compound & symmetry & case & method & result & observed \\
\hline
barium manganese phosphide (BaMn$_{2}$P$_{2}$) & - & slab cut parallel to the (101) plane, ca. 11 Å thick & PBEsol & net magnetic moment 0.74 μB per atom & - \\
Tl$_{3}$AsS$_{3}$ & R3m & - & PBEsol & density 7.284 g/cm³; mean distance to the nearest neighbour 2.587 Å; lattice constant a 9.434 Å; lattice constant c 6.959 Å; mean distance from S to its nearest neighbour 2.274 Å & density = 7.18 g/cm³ (ellisite, calculated from X-ray cell), a = 9.57, c = 6.99 Å (ellisite, synthetic) \\